Simulation summary

| compound | system | theory | remark | stable charge with the Fermi level at the VBM of amorphous Si3N4 [e] | stable charge with the Fermi level at the CBM of amorphous Si3N4 [e] |
|---|---|---|---|---|---|
| an N dangling bond (backed by two Si) near the interface of SiO2 on Si3N4 | 3.7 Å into the amorphous Si3N4 from interface 2 | HISS | one site in one model; shallow levels aren't counted; the defect moves or rebonds away from this site | 2 | -1 |